Computed values

r²SCAN-D4/SMD//B3LYP-D4 gives the wet-etch step in which aqueous Cl⁻ breaks the Ge-O bond of Ge(OH)$_{3}$-OSiH$_{3}$ (cluster model for SiGe oxide) (associative pathway, 3 additional explicit waters, etchant concentration 1 mol/L) (remark: this method missed its lab check) a Gibbs energy change ΔG for forming the prereaction complex from the separated reactants at 25 °C of -0.3 kJ mol⁻¹, a Gibbs energy of activation Δ‡G for TS1 measured from the isolated reactants (formation of the Ge-Cl bond, 25 °C) of 28.7 kJ mol⁻¹, a G(adduct intermediate) − G(separated reactants) at 25 °C of 23.0 kJ mol⁻¹, a G(TS2) − G(separated reactants) for the Ge–O bond-breaking step at 25 °C of 67.1 kJ mol⁻¹ and a G(product complex) − G(separated reactants) at 25 °C of 29.0 kJ mol⁻¹.

PBE0-D3(BJ)/SMD//B3LYP-D4 gives Y silicate Y-O bond cleavage by HCl (Y(OH)$_{2}$(H$_{2}$O)-OSi(OH)$_{3}$ cluster, water as solvent) (explicit solvation by 3 extra waters, 1 molar etchant in preassociated form, bond from metal to entering group formed first) (remark: this method missed its lab check; includes the metal's uptake of water; the metal may hold too few waters; forms with a further bridge, which can be much lower, were left out) a Gibbs energy change ΔG for forming the prereaction complex from the separated reactants at 25 °C of -96.0 kJ mol⁻¹, a Gibbs energy of activation Δ‡G for TS1 measured from the isolated reactants (formation of the Y-Cl bond, 25 °C) of -79.7 kJ mol⁻¹, an intermediate free energy referenced to the free reactants (bond not yet broken, entering group other than water bonded to the metal, 25 °C) of -96.6 kJ mol⁻¹, a G(TS2) − G(separated reactants) for the Y–O bond-breaking step at 25 °C of -60.0 kJ mol⁻¹ and a G(product complex) − G(separated reactants) at 25 °C of -70.1 kJ mol⁻¹.

PBE0-D3(BJ)/SMD//B3LYP-D4 gives the aqueous SiF$_{3}$-H + HF reaction (Si-H cleavage) (associative pathway, 3 additional explicit waters, etchant concentration 1 mol/L) (remark: this method missed its lab check) a Gibbs energy change ΔG for forming the prereaction complex from the separated reactants at 25 °C of 33.1 kJ mol⁻¹, a ΔG(INT1, adduct) at 25 °C relative to separated reactants of 1.5 kJ mol⁻¹, a Gibbs free energy change ΔG on going from the separated reactants to the second TS (Si–O bond formation) at 25 °C of 32.2 kJ mol⁻¹, a G$_{rel}$ of intermediate 2 (adduct, 25 °C, reference: reactants at infinite separation) of 28.1 kJ mol⁻¹, a Gibbs energy of the third transition state relative to the separated reactants (Si-H breaks and H transfer, 25 °C) of 48.2 kJ/mol and a G(product complex) − G(separated reactants) at 25 °C of -73.6 kJ mol⁻¹.

ωB97M-V/SMD//B3LYP-D4 predicts that the attack of HF(aq) that breaks the Si–N bond of Si(NH2)3-NHSi(OH)3 (a cluster representing silicon nitride) (associative pathway, 3 additional explicit waters, etchant concentration 1 mol/L) (remark: this method missed its lab check) has a Gibbs energy change ΔG for forming the prereaction complex from the separated reactants at 25 °C of -14.5 kJ mol⁻¹, a Gibbs energy of activation Δ‡G for TS1 measured from the isolated reactants (formation of the Si-F bond, 25 °C) of 4.9 kJ mol⁻¹, a ΔG(INT1, adduct) at 25 °C relative to separated reactants of -46.8 kJ mol⁻¹, a G$_{rel}$ of the 2nd TS (H transfer, 25 °C, reference: reactants at infinite separation) of -5.4 kJ mol⁻¹, a G$_{rel}$ of intermediate 2 (adduct, 25 °C, reference: reactants at infinite separation) of -31.5 kJ mol⁻¹ and a Gibbs energy ΔG of transition state 3 (hydrogen transfer step) with respect to infinitely separated reactants at 25 °C of -8.4 kJ mol⁻¹.

ωB97M-V/C-PCM//B3LYP-D4 predicts that the oxidation of Si(GeH$_{3}$)$_{2}$(SiH$_{3}$)-H (a cluster analogue of SiGe) at its Si-H bond by ethaneperoxoic acid in aqueous media (oxidation by a one-step mechanism, 1 mol dm⁻³ etchant, 3 explicit water molecules added) (remark: this method missed its lab check) has a Gibbs energy change ΔG for forming the prereaction complex from the separated reactants at 25 °C of 37.7 kJ mol⁻¹ and a G(product complex) − G(separated reactants) at 25 °C of -376.1 kJ mol⁻¹.

r²SCAN-D4/SMD//B3LYP-D4 gives the oxidation of the Ga–P bond in the GaP cluster model GaCl$_{2}$(H$_{2}$O)-PH$_{2}$ by Br$_{2}$ in aqueous solution (reactants plus 3 explicit H2O, etchant conc. 1 M, multistep oxidative route) (remark: this method missed its lab check; includes the metal's uptake of water; the metal may hold too few waters) a Gibbs energy change ΔG for forming the prereaction complex from the separated reactants at 25 °C of -9.2 kJ mol⁻¹, a Gibbs energy of the first transition state relative to the separated reactants (P-Br forms and Br-Br breaks, 25 °C) of 4.4 kJ/mol, a Gibbs energy of the intermediate relative to the separated reactants (with the bond whole and no new group other than water on the metal after the oxidant has split, 25 °C) of -149.7 kJ/mol and a G(product complex) − G(separated reactants) at 25 °C of -240.8 kJ mol⁻¹.

ωB97M-V/C-PCM//B3LYP-D4 gives the aqueous-phase reaction of OH⁻ with the hydrogen-terminated Si10 cage that cleaves the SiF$_{2}$-Si bond at an edge site representing the (100) surface (associative pathway, 3 additional explicit waters, etchant concentration 1 mol/L) (remark: this method missed its lab check) a Gibbs energy change ΔG for forming the prereaction complex from the separated reactants at 25 °C of 43.6 kJ mol⁻¹, a ΔG(INT1, adduct) at 25 °C relative to separated reactants of -55.5 kJ mol⁻¹, a ΔG(IM2) relative to isolated reactants (bond cleaved, new group on central atom, T = 25 °C) of -51.0 kJ mol⁻¹, a Gibbs energy ΔG of transition state 3 (hydrogen transfer step) with respect to infinitely separated reactants at 25 °C of -39.9 kJ mol⁻¹ and a G(product complex) − G(separated reactants) at 25 °C of -159.7 kJ mol⁻¹.

r²SCAN-D4/SMD//B3LYP-D4 gives the aqueous oxidation of the Si-H bond of Si(AsH2)(SiH3)(OH)-H (a cluster model of silicon with arsenic) by H2O2 (reactants plus 3 explicit H2O, etchant conc. 1 M, multistep oxidative route) (remark: this method missed its lab check) a Gibbs energy change ΔG for forming the prereaction complex from the separated reactants at 25 °C of 14.5 kJ mol⁻¹, a G(adduct intermediate) − G(separated reactants) at 25 °C of 55.0 kJ mol⁻¹, a TS2 free energy relative to the sum of the isolated reactants (H-O forms as Si-H and O-O break with H transfer, T = 25 °C) of 69.3 kJ mol⁻¹ and a G(product complex) − G(separated reactants) at 25 °C of -423.9 kJ mol⁻¹.

LC-ωPBE-D3(BJ)/SMD//B3LYP-D4 predicts that the Si–N bond-breaking reaction of Si(NH$_{2}$)$_{3}$-NH$_{2}$ (a cluster representing silicon nitride) with HF and HCl in water (with 3 extra water molecules treated explicitly, 1 mol L⁻¹ preassembled etchant, via an associative pathway) (remark: this method missed its lab check) has a Gibbs energy change ΔG for forming the prereaction complex from the separated reactants at 25 °C of -49.1 kJ mol⁻¹, a Gibbs energy of activation Δ‡G for TS1 measured from the isolated reactants (formation of the Si-F bond, 25 °C) of -27.6 kJ mol⁻¹, a ΔG(INT1, adduct) at 25 °C relative to separated reactants of -126.4 kJ mol⁻¹, a G$_{rel}$ of intermediate 2 (adduct, 25 °C, reference: reactants at infinite separation) of -125.8 kJ mol⁻¹, a G(TS2) − G(separated reactants) for the Si–N bond-breaking step at 25 °C of -81.6 kJ mol⁻¹ and a G(product complex) − G(separated reactants) at 25 °C of -158.8 kJ mol⁻¹.

r²SCAN-D4/SMD//B3LYP-D4 predicts that the aqueous oxidation of the Si-H bond of Si(SiH3)(NH2)(OH)-H (a cluster model of silicon with nitrogen) by H2O2 (reactants plus 3 explicit H2O, etchant conc. 1 M, multistep oxidative route) (remark: this method missed its lab check) has a Gibbs energy change ΔG for forming the prereaction complex from the separated reactants at 25 °C of 18.6 kJ mol⁻¹, an activation free energy ΔG‡ from the isolated reactants to TS1 at 25 °C (H transfer with formation of the Si-O bond) of 39.7 kJ mol⁻¹, a ΔG(INT1, adduct) at 25 °C relative to separated reactants of 41.6 kJ mol⁻¹, a free energy at 25 °C of the second activated complex (3 hydrogen transfers) relative to the sum of the individual reactant free energies of 32.9 kJ mol⁻¹, a G$_{rel}$ of intermediate 2 (adduct, 25 °C, reference: reactants at infinite separation) of -24.2 kJ mol⁻¹ and a Gibbs energy of the third transition state relative to the separated reactants (H-O forms, Si-H breaks, O-O breaks and 2 H transfers, 25 °C) of 10.3 kJ/mol.

r²SCAN-D4/SMD//B3LYP-D4 gives H$_{2}$PO$_{4}$⁻-assisted hydrolysis of the Si–O bond in Si(OSiH$_{3}$)(OH)$_{2}$-OSiH$_{3}$ (SiO$_{2}$ cluster model) in aqueous solution (associative pathway, 3 additional explicit waters, etchant concentration 1 mol/L) (remark: this method missed its lab check) a Gibbs energy change ΔG for forming the prereaction complex from the separated reactants at 25 °C of 2.3 kJ mol⁻¹, a Gibbs energy of activation Δ‡G for TS1 measured from the isolated reactants (formation of the Si-O bond, 25 °C) of 56.3 kJ mol⁻¹, a ΔG(INT1, adduct) at 25 °C relative to separated reactants of 43.3 kJ mol⁻¹, a G$_{rel}$ of intermediate 2 (adduct, 25 °C, reference: reactants at infinite separation) of 45.7 kJ mol⁻¹, a Gibbs energy ΔG at 25 °C of transition state 3 (silicon–oxygen bond cleavage accompanied by hydrogen transfer) referenced to infinitely separated reactants of 52.8 kJ mol⁻¹ and a G(product complex) − G(separated reactants) at 25 °C of 17.2 kJ mol⁻¹.

r²SCAN-D4/SMD//B3LYP-D4 predicts that the aqueous cleavage of the Si-As bond of SiH2(OH)-AsH2 (a cluster model of arsenic-doped silicon) by OH⁻ (3 further explicit waters, etchant at 1 mol/L, associative path) (remark: this method missed its lab check) has a Gibbs energy change ΔG for forming the prereaction complex from the separated reactants at 25 °C of -16.5 kJ mol⁻¹, an activation free energy ΔG‡ from the isolated reactants to TS1 at 25 °C (H transfer with formation of the Si-O bond) of 37.0 kJ mol⁻¹, a ΔG(INT1, adduct) at 25 °C relative to separated reactants of 0.2 kJ mol⁻¹, a ΔG(IM2) relative to isolated reactants (bond cleaved, new group on central atom, T = 25 °C) of -37.1 kJ mol⁻¹, a Gibbs energy ΔG of transition state 3 (hydrogen transfer step) with respect to infinitely separated reactants at 25 °C of -30.8 kJ mol⁻¹ and a G(product complex) − G(separated reactants) at 25 °C of -74.2 kJ mol⁻¹.

LC-ωPBE-D3(BJ)/SMD//B3LYP-D4 gives the aqueous cleavage of the Ga-N bond of [Ga(OH)3-NH2]⁻ (a cluster model of GaN in an alkali) by F⁻ (with 3 extra explicit water molecules and 1 M etchant, route where the new group first attaches to the metal) (remark: this method missed its lab check; continuum solvation is poor at so high a charge; includes the metal's uptake of water; the metal may hold too few waters) a Gibbs energy change ΔG for forming the prereaction complex from the separated reactants at 25 °C of 15.3 kJ mol⁻¹, a Gibbs energy of activation Δ‡G for TS1 measured from the isolated reactants (formation of the Ga-F bond, 25 °C) of 50.1 kJ mol⁻¹, an intermediate free energy referenced to the free reactants (bond not yet broken, entering group other than water bonded to the metal, 25 °C) of 34.3 kJ mol⁻¹, a G(TS2) − G(separated reactants) for the Ga–N bond-breaking step at 25 °C of 44.6 kJ mol⁻¹ and a G(product complex) − G(separated reactants) at 25 °C of 24.3 kJ mol⁻¹.

ωB97M-V/C-PCM//B3LYP-D4 gives Si-H bond cleavage in Si(GeH$_{3}$)(SiH$_{3}$)$_{2}$-H (SiGe cluster model) by aqueous HF$_{2}$⁻ (microsolvated by 3 additional H2O, c(etchant) = 1 mol/L, direct path without an adduct) (remark: this method missed its lab check) a Gibbs energy change ΔG for forming the prereaction complex from the separated reactants at 25 °C of 42.5 kJ mol⁻¹, a transition-state Gibbs energy with respect to the separated reactants at 25 °C (Si-F bond forming, Si-H bond breaking, hydrogen transfer) of 97.9 kJ mol⁻¹ and a G(product complex) − G(separated reactants) at 25 °C of -32.6 kJ mol⁻¹.

LC-ωPBE-D3(BJ)/SMD//B3LYP-D4 gives B-N bond breaking by HF(aq) plus H$_{3}$O⁺(aq) in SiBN modeled as a B(OH)$_{2}$-NHSiH$_{3}$ cluster (with 3 extra water molecules treated explicitly, 1 mol L⁻¹ preassembled etchant, via an associative pathway) (remark: this method missed its lab check) a Gibbs energy change ΔG for forming the prereaction complex from the separated reactants at 25 °C of 30.6 kJ mol⁻¹, an activation free energy ΔG‡ from the isolated reactants to TS1 at 25 °C (H transfer with formation of the B-F bond) of 40.4 kJ mol⁻¹, a G(adduct intermediate) − G(separated reactants) at 25 °C of -15.0 kJ mol⁻¹, a G(TS2) − G(separated reactants) for the B–N bond-breaking step at 25 °C of 17.0 kJ mol⁻¹ and a G(product complex) − G(separated reactants) at 25 °C of -28.9 kJ mol⁻¹.

ωB97M-V/C-PCM//B3LYP-D4 gives Si–Si bond scission by aqueous HF$_{2}$⁻ in Si(GeH$_{3}$)(SiH$_{3}$)(OH)-SiH$_{3}$ (SiGe cluster model) (associative pathway, 3 additional explicit waters, etchant concentration 1 mol/L) (remark: this method missed its lab check) a Gibbs energy change ΔG for forming the prereaction complex from the separated reactants at 25 °C of 23.0 kJ mol⁻¹, a Gibbs free energy of the first transition state (Si-F bond formation and 2 H transfers) relative to the separated reactants at 25 °C of 49.0 kJ mol⁻¹, a ΔG(INT1, adduct) at 25 °C relative to separated reactants of 34.6 kJ mol⁻¹, a ΔG(IM2) relative to isolated reactants (bond cleaved, new group on central atom, T = 25 °C) of 60.3 kJ mol⁻¹, a Gibbs free energy change at 25 °C from the separated reactants to the third transition state (2 H transfers) of 69.4 kJ mol⁻¹ and a G(product complex) − G(separated reactants) at 25 °C of -97.3 kJ mol⁻¹.